Simulation summary

| formula | space group | case | theory | calculated smallest valence-to-conduction band gap at the same k-point [eV] |
|---|---|---|---|---|
| RbKPtI₆ | F4̄3m | - | HSE06@PBE | 0.974 |
| alpha-GeTe | R3m | at 4 GPa | HSE06 hybrid DFT | 0.626 |